DFT results

* LaLuO₃ (#156): DFT (PBE) (remark: doubtful) mean electron mass 1.27 electron masses